DFT results

Q: What does r2SCAN+U give for orthorhombic CuZn2TeO6 (Ibca, No. 73)?
A: The modulus of elasticity in shear is 64 GPa and the Young's modulus (Y) is 169 GPa.

Q: What does GGA-PBEsol give for ZrSi2-type hafnium disilicide?
A: The modulus of elasticity in shear is 102 GPa and the Young's modulus (Y) is 247 GPa.

Q: What does r²SCAN give for Hg$_2$Sc$_2$Y$_2$O (I4/mmm)?
A: The modulus of elasticity in shear is 42 GPa and the Young's modulus (Y) is 109 GPa.

Q: What does r²SCAN give for Li2CeN2 (P-3m1)?
A: The modulus of elasticity in shear is 68 GPa and the Young's modulus (Y) is 171 GPa.

Q: What does r²SCAN give for HoRuSi (Pnma)?
A: The modulus of elasticity in shear is 58 GPa and the Young's modulus (Y) is 154 GPa.

Task: estimate the r²SCAN result for Zn$_8$Ni$_4$Y (I4/mmm).
Answer: modulus of elasticity in shear 51.9 GPa and Young's modulus (Y) 137 GPa

Q: What does r2SCAN+U give for TaMnLaSrO$_6$ (Pc)?
A: The modulus of elasticity in shear is 66 GPa and the Young's modulus (Y) is 172 GPa.

Task: estimate the r²SCAN result for Hg$_3$Pd$_7$Mg$_2$ (I4/mmm).
Answer: modulus of elasticity in shear 41 GPa and Young's modulus (Y) 111 GPa

Task: estimate the r²SCAN result for Ti4GaC2 (Cmcm).
Answer: modulus of elasticity in shear 121 GPa and Young's modulus (Y) 295 GPa

Task: estimate the r2SCAN+U result for Mo$_2$MgLa$_4$O$_{12}$ (P-1).
Answer: modulus of elasticity in shear 53 GPa and Young's modulus (Y) 137 GPa

Task: estimate the r²SCAN result for Zn$_2$GeS$_4$ (I-42m).
Answer: modulus of elasticity in shear 28 GPa and Young's modulus (Y) 69 GPa

Q: What does r²SCAN give for LiTiPd6 (Fm-3m)?
A: The modulus of elasticity in shear is 61 GPa and the Young's modulus (Y) is 164 GPa.

Q: What does r²SCAN give for IrSc$_3$C$_4$ (C2/m)?
A: The modulus of elasticity in shear is 132 GPa and the Young's modulus (Y) is 326 GPa.

Task: estimate the r²SCAN result for FeLa$_3$ (Pnma).
Answer: modulus of elasticity in shear 15 GPa and Young's modulus (Y) 38 GPa

Task: estimate the r2SCAN+U result for V$_2$Ti$_2$O$_7$ (P-1).
Answer: modulus of elasticity in shear 93 GPa and Young's modulus (Y) 242 GPa

Q: What does r²SCAN give for Ca$_2$Nb$_2$O$_7$ (calcium pyroniobate) (P-31m)?
A: The modulus of elasticity in shear is 24 GPa and the Young's modulus (Y) is 66 GPa.

Q: What does r²SCAN give for Co$_9$S$_8$ (nonacobalt octasulfide) (Fm-3m)?
A: The modulus of elasticity in shear is 72 GPa and the Young's modulus (Y) is 180 GPa.

Q: What does r²SCAN give for Sc$_3$Sb$_2$S (P-3m1)?
A: The modulus of elasticity in shear is 48 GPa and the Young's modulus (Y) is 120 GPa.

Q: What does r²SCAN give for SnY$_3$N (Pm-3m)?
A: The modulus of elasticity in shear is 65 GPa and the Young's modulus (Y) is 158 GPa.

Task: estimate the r²SCAN result for Mo$_3$V$_6$Ti (P2$_1$/m).
Answer: modulus of elasticity in shear 53 GPa and Young's modulus (Y) 145 GPa

Task: estimate the r²SCAN result for Ti$_6$Si$_2$B (P-62m).
Answer: modulus of elasticity in shear 112 GPa and Young's modulus (Y) 272 GPa

Q: What does r2SCAN+rVV10 give for Ca$_3$LiTe$_4$ (Pm-3m)?
A: The modulus of elasticity in shear is 13 GPa and the Young's modulus (Y) is 35 GPa.

Q: What does r2SCAN+U give for CaV2O6 (C2/m)?
A: The modulus of elasticity in shear is 30 GPa and the Young's modulus (Y) is 69 GPa.

Q: What does r²SCAN give for GaCdON (Pca2$_1$)?
A: The modulus of elasticity in shear is 53 GPa and the Young's modulus (Y) is 143 GPa.

Task: estimate the r²SCAN result for GaGe$_2$Sb (I-42d).
Answer: modulus of elasticity in shear 40 GPa and Young's modulus (Y) 97 GPa

Task: estimate the r2SCAN+rVV10 result for SrZnAsF (P4/nmm).
Answer: modulus of elasticity in shear 37 GPa and Young's modulus (Y) 92 GPa

Task: estimate the r²SCAN result for LiLa2OsO6 (P21/c).
Answer: modulus of elasticity in shear 57 GPa and Young's modulus (Y) 146 GPa

Q: What does r²SCAN give for Zn$_{11}$Sc$_3$ (Immm)?
A: The modulus of elasticity in shear is 37 GPa and the Young's modulus (Y) is 99 GPa.

Task: estimate the r2SCAN+rVV10 result for GeSiS3 (C2/m).
Answer: modulus of elasticity in shear 18 GPa and Young's modulus (Y) 45 GPa

Q: What does r²SCAN give for MnBaAsF (P4/nmm)?
A: The modulus of elasticity in shear is 32 GPa and the Young's modulus (Y) is 80 GPa.

Task: estimate the r2SCAN+rVV10 result for 2H-molybdenum ditelluride.
Answer: modulus of elasticity in shear 30 GPa and Young's modulus (Y) 71 GPa

Q: What does r²SCAN give for La$_2$O (P4/mmm)?
A: The modulus of elasticity in shear is 29 GPa and the Young's modulus (Y) is 77 GPa.